First-principles data

formula, symmetry, case, theory, remark, log10 of the vacancy concentration per host atom required to trap 50% of the F at 100 °C, log10 of the vacancy concentration per host atom required to trap 50% of the F at 400 °C, log10 of the vacancy concentration per host atom required to trap 50% of the F at 800 °C
TiB₂, "P6/mmm, #191", F bound to the B vacancy, RPBE on rescaled r2SCAN geometries, not checked against measurements, -45.8, -25.5, -16.1